| Formula | Space group | Case | Functional | Remark | Result |
|---|---|---|---|---|---|
| trigonal MnIr3Al2 | P-3m1 | - | DFT-r2SCAN | - | N(E) within ~0.4 eV of EF 0.307 states/eV per atom; spin polarization around the Fermi energy 59.17 %; largest local spin magnetic moment μ_spin 3.801 Bohr magnetons |
| rhombohedral ordered ZnIn1.5Al0.5O4 | R-3m | neutral oxygen vacancy defect (next to 3 In and 1 Zn), simulation box of 28 atoms | HISS | - | calculated largest spacing between adjacent energy levels near the Fermi level 2.224 eV; calculated energy gap between occupied and unoccupied states 2.224 eV |
| orthorhombic Sr2OTe | Cmcm | (110) surface plane, 16.2 Å thick film | MS-B86bl | doubtful: it includes the strain energy of another functional's geometry | surface energy per unit area 0.57 J/m2 |
| rhombohedral K4CdBi2 | R-3m | neutral bismuth vacancy defect, 28-atom supercell, referenced to the pure elements | MS-B86bl | doubtful: it includes the strain energy of another functional's geometry | ΔEf 1.65 eV |
| tetragonal Ra2MgF6 | I4/mmm | (100) surface plane, 6.1 Å thick film | DFT-r2SCAN | - | EA 1.46 eV |
| monoclinic SrCa4Au2 | P21/m | (001) surface plane, 8.1 Å thick film | AM05 | doubtful: it includes the strain energy of another functional's geometry | surface energy per unit area 0.74 J/m2 |
| tetragonal VPd | P4/nmm | (100) surface plane, 4.6 Å thick film | DFT-PBEsol | - | N(E) within ~0.2 eV of EF 0.925 states/eV per atom |
| orthorhombic YPt2Ge | Pnma | substitutional indium impurity at the germanium site, sublattice concentration 1/8 | DFT-PBEsol | - | N(E) within ~0.4 eV of EF 0.360 states/eV per atom |